- (001)-oriented Ti2GeO6 surface (P42/mnm, tetragonal), 17.6 Å thin film: DFT (LDA) electron affinity 5.00 eV
- Ba2Au2Al6Si3 (I4mm, tetragonal), neutral point defect Va_Al (4-fold site), supercell of 26 atoms: DFT-PBEsol density of states within about 0.4 eV of the Fermi level 0.290 states/eV per atom